cubic Sr₂ZrAlO₆ (Fm-3m), neutral V_O center, supercell size: 30 atoms by HISS -> density of states within about 0.4 eV of the Fermi energy 0.246 states/eV per atom